Calculated properties

Ba2AuSbS4 (Pmmm), at 1.5 GPa / DFT-PBEsol (remark: doubtful) / DOS near E_F (about ±0.2 eV) 0.316 states/eV per atom
orthorhombic AuIrNi2 (Pmmm, #47) / MS2 / DOS near E_F (about ±0.2 eV) 1.010 states/eV per atom / mean Fermi velocity ⟨v_F⟩ 3.083 10⁵ m/s / spin polarization ratio near the Fermi energy -8.46 % / max. atomic spin moment m_s 0.682 μB
orthorhombic Si4TaVZr2 (Pmm2, #25) / DFT-PBE / DOS near E_F (about ±0.2 eV) 0.660 states/eV per atom
tetragonal NNb2Si (P4/mmm, #123), [110], [001] shear strain component = +0.75% / DFT (r2SCAN) / DOS near E_F (about ±0.2 eV) 0.576 states/eV per atom / mean Fermi velocity ⟨v_F⟩ 5.831 10⁵ m/s / strain energy per atom 0.190 meV/atom / shear stress 0.573 GPa